When Hf$_{2}$LiNa$_{3}$Se$_{6}$ [C2/m, #12] is calculated with r²SCAN, the lithium electric field gradient (V$_{zz}$) is 0.00 ×10²¹ V/m², the hafnium electric field gradient (V$_{zz}$) is -1.16 ×10²¹ V/m², the electric field gradient asymmetry η at the hafnium nucleus is 0.30, the unsigned quadrupole coupling constant (QCC) of Hf is 94.3 MHz and the position of the highest-frequency peak in the hafnium NQR spectrum is 20.0 MHz.

We ran r2SCAN+rVV10 on CrY$_{2}$Rb$_{3}$Se$_{6}$ [C2/m, #12] and found that its yttrium electric field gradient (V$_{zz}$) is 2.51 ×10²¹ V/m², its electric field gradient asymmetry η at the yttrium nucleus is 0.06, its chromium electric field gradient (V$_{zz}$) is -0.40 ×10²¹ V/m², its electric field gradient asymmetry η at the chromium nucleus is 0.78, its unsigned quadrupole coupling constant (QCC) of Cr is 1.45 MHz and its position of the highest-frequency peak in the chromium NQR spectrum is 0.797 MHz.

We ran r²SCAN on Al$_{2}$Rh$_{5}$As [Pbam, #55] and found that its aluminum electric field gradient (V$_{zz}$) is 2.08 ×10²¹ V/m², its electric field gradient asymmetry η at the aluminum nucleus is 0.07, its unsigned quadrupole coupling constant (QCC) of Al is 7.36 MHz, its position of the highest-frequency peak in the aluminum NQR spectrum is 2.21 MHz, its arsenic electric field gradient (V$_{zz}$) is 9.31 ×10²¹ V/m² and its electric field gradient asymmetry η at the arsenic nucleus is 0.14.

When La2Ni3CuSi4 [P-4m2] is calculated with r²SCAN, the lanthanum electric field gradient (V$_{zz}$) is 5.09 ×10²¹ V/m², the electric field gradient asymmetry η at the lanthanum nucleus is 0.31, the unsigned quadrupole coupling constant (QCC) of La is 25.3 MHz, the position of the highest-frequency peak in the lanthanum NQR spectrum is 5.38 MHz, the copper electric field gradient (V$_{zz}$) is -0.31 ×10²¹ V/m² and the electric field gradient asymmetry η at the copper nucleus is 0.00.

We ran r²SCAN on Rh$_{2}$CoYC [P4/mmm, #123] and found that its yttrium electric field gradient (V$_{zz}$) is -1.70 ×10²¹ V/m², its electric field gradient asymmetry η at the yttrium nucleus is 0.00, its cobalt electric field gradient (V$_{zz}$) is 3.67 ×10²¹ V/m², its electric field gradient asymmetry η at the cobalt nucleus is 0.00, its unsigned quadrupole coupling constant (QCC) of Co is 37.3 MHz and its position of the highest-frequency peak in the cobalt NQR spectrum is 7.98 MHz.

When RbH$_{3}$FPO$_{4}$ [Pna2$_{1}$, #33] is calculated with r²SCAN, the rubidium electric field gradient (V$_{zz}$) is -3.01 ×10²¹ V/m², the electric field gradient asymmetry η at the rubidium nucleus is 0.84, the unsigned quadrupole coupling constant (QCC) of Rb is 9.71 MHz, the position of the highest-frequency peak in the rubidium NQR spectrum is 5.39 MHz, the phosphorus electric field gradient (V$_{zz}$) is -3.17 ×10²¹ V/m² and the electric field gradient asymmetry η at the phosphorus nucleus is 0.37.

We ran r²SCAN on CuBa$_{2}$O$_{4}$ [I4/mmm, #139] and found that its barium electric field gradient (V$_{zz}$) is 2.87 ×10²¹ V/m², its electric field gradient asymmetry η at the barium nucleus is 0.00, its unsigned quadrupole coupling constant (QCC) of Ba is 16.4 MHz, its position of the highest-frequency peak in the barium NQR spectrum is 8.18 MHz, its copper electric field gradient (V$_{zz}$) is 1.98 ×10²¹ V/m² and its electric field gradient asymmetry η at the copper nucleus is 0.00.

We ran r²SCAN on Al$_{3}$Ga$_{4}$MgCa$_{2}$ [P$\bar{4}$m2, #115] and found that its calcium electric field gradient (V$_{zz}$) is 0.91 ×10²¹ V/m², its electric field gradient asymmetry η at the calcium nucleus is 0.70, its unsigned quadrupole coupling constant (QCC) of Ca is 0.893 MHz, its position of the highest-frequency peak in the calcium NQR spectrum is 0.181 MHz, its magnesium electric field gradient (V$_{zz}$) is -0.83 ×10²¹ V/m² and its electric field gradient asymmetry η at the magnesium nucleus is 0.00.

We ran r²SCAN on Zn$_{4}$P$_{6}$N$_{12}$Se [I$\bar{4}$3m, #217] and found that its nitrogen electric field gradient (V$_{zz}$) is -5.80 ×10²¹ V/m², its electric field gradient asymmetry η at the nitrogen nucleus is 0.82, its unsigned quadrupole coupling constant (QCC) of N is 2.87 MHz, its position of the highest-frequency peak in the nitrogen NQR spectrum is 2.73 MHz and its selenium electric field gradient (V$_{zz}$) is 0.00 ×10²¹ V/m².

We ran r²SCAN on CuCa$_{2}$Ge$_{3}$ [Fmmm, #69] and found that its copper electric field gradient (V$_{zz}$) is 3.80 ×10²¹ V/m², its electric field gradient asymmetry η at the copper nucleus is 0.02, its unsigned quadrupole coupling constant (QCC) of Cu is 20.2 MHz and its position of the highest-frequency peak in the copper NQR spectrum is 10.1 MHz.

When Ni$_{3}$K$_{2}$Se$_{4}$ [Fddd, #70] is calculated with r²SCAN, the potassium electric field gradient (V$_{zz}$) is -0.94 ×10²¹ V/m², the electric field gradient asymmetry η at the potassium nucleus is 0.97, the unsigned quadrupole coupling constant (QCC) of K is 1.37 MHz, the position of the highest-frequency peak in the potassium NQR spectrum is 0.785 MHz, the selenium electric field gradient (V$_{zz}$) is -3.15 ×10²¹ V/m² and the electric field gradient asymmetry η at the selenium nucleus is 0.81.

When SrPb2P2 [R-3m] is calculated with r2SCAN+rVV10, the strontium electric field gradient (V$_{zz}$) is 0.00 ×10²¹ V/m², the lead electric field gradient (V$_{zz}$) is -12.5 ×10²¹ V/m², the electric field gradient asymmetry η at the lead nucleus is 0.00, the phosphorus electric field gradient (V$_{zz}$) is -2.51 ×10²¹ V/m² and the electric field gradient asymmetry η at the phosphorus nucleus is 0.00.

We ran r²SCAN on Ba4AcIr3O12 [C2/m] and found that its actinium electric field gradient (V$_{zz}$) is -33.3 ×10²¹ V/m² and its electric field gradient asymmetry η at the actinium nucleus is 0.25.

When ordered SrTe$_{0.5}$S$_{0.5}$ [R$\bar{3}$m, #166] is calculated with r2SCAN+rVV10, the sulfur electric field gradient (V$_{zz}$) is -1.37 ×10²¹ V/m², the electric field gradient asymmetry η at the sulfur nucleus is 0.00, the unsigned quadrupole coupling constant (QCC) of S is 2.29 MHz and the position of the highest-frequency peak in the sulfur NQR spectrum is 1.15 MHz.

When Zn$_{4}$Au$_{2}$Y [P4$_{2}$/mnm, #136] is calculated with r²SCAN, the yttrium electric field gradient (V$_{zz}$) is 4.33 ×10²¹ V/m², the electric field gradient asymmetry η at the yttrium nucleus is 0.58, the zinc electric field gradient (V$_{zz}$) is 3.85 ×10²¹ V/m², the electric field gradient asymmetry η at the zinc nucleus is 0.18, the unsigned quadrupole coupling constant (QCC) of Zn is 11.4 MHz and the position of the highest-frequency peak in the zinc NQR spectrum is 3.39 MHz.

When Y2CoIr4Si3 [P-4m2] is calculated with r²SCAN, the yttrium electric field gradient (V$_{zz}$) is 2.77 ×10²¹ V/m², the electric field gradient asymmetry η at the yttrium nucleus is 0.37, the cobalt electric field gradient (V$_{zz}$) is -2.71 ×10²¹ V/m², the electric field gradient asymmetry η at the cobalt nucleus is 0.00, the unsigned quadrupole coupling constant (QCC) of Co is 27.5 MHz and the position of the highest-frequency peak in the cobalt NQR spectrum is 5.90 MHz.